[r2SCAN+rVV10] non-crystalline Si0.95Sr0.05O1.95 (remark: a learned potential made the glass): mass density (ρ) = 2.408 g cm⁻³, Young's modulus of elasticity = 70.958 GPa, average cation coordination number = 4.098, average nearest-neighbor bond length = 1.692 Å, formation energy per atom = -2.979 eV/atom
[r2SCAN+rVV10] non-crystalline As40S35Te25 (remark: a learned potential made the glass): mass density (ρ) = 4.169 g cm⁻³, Young's modulus of elasticity = 16.624 GPa, average CN = 2.416, average nearest-neighbor bond length = 2.439 Å, formation energy per atom = 0.010 eV/atom
[a learned potential] non-crystalline SiAlOxNy (Si:Al = 74:26, O:N = 65:35): mass density (ρ) = 2.689 g cm⁻³, atomic number density = 80.459 atoms/nm³, average cation coordination number = 4.040
[r2SCAN+rVV10] non-crystalline Sn0.44In0.29Ga0.27O1.72 (remark: a learned potential made the glass): mass density (ρ) = 6.400 g cm⁻³, Young's modulus of elasticity = 124.844 GPa, average cation coordination number = 5.518, average nearest-neighbor bond length = 2.056 Å, formation energy per atom = -1.824 eV/atom
[r2SCAN+rVV10] non-crystalline Zr0.33Si0.31Ti0.19Hf0.17O2 (remark: a learned potential made the glass): mass density (ρ) = 4.86 g cm⁻³
[r2SCAN+rVV10] non-crystalline Ge18S30Te52 (remark: a learned potential made the glass; the alloy has partly unmixed): mass density (ρ) = 4.59 g cm⁻³
[r2SCAN meta-GGA] a-Fe0.8P0.2 (remark: a learned potential made the glass): mass density (ρ) = 7.114 g cm⁻³, average CN = 12.2, average nearest-neighbor bond length = 2.570 Å, formation energy per atom = -0.102 eV/atom
[r2SCAN+rVV10] amorphous Hf59Al35Y6 oxide (remark: a learned potential made the glass): mass density (ρ) = 7.333 g cm⁻³, Young's modulus of elasticity = 157.054 GPa, average cation coordination number = 5.794, average nearest-neighbor bond length = 2.038 Å, formation energy per atom = -3.575 eV/atom